Simulation summary

Q: What does PBE0-D3(BJ) give for the gas-phase reaction Ta(allyl)Cl4 → TaCl4 + allyl?
A: The min. d(Ta-C) to the dissociating ligand, reactant structure is 2.206 Å, the max. Ta-C bond length, leaving ligand in reactant is 2.765 Å, the Σ(Wiberg-Mayer bond orders) to the leaving ligand is 1.11, the net charge on the dissociating ligand in the undissociated reactant from Bader analysis is -0.28 e and the bond snapping energy (electronic, unrelaxed fragments) is 309 kJ/mol.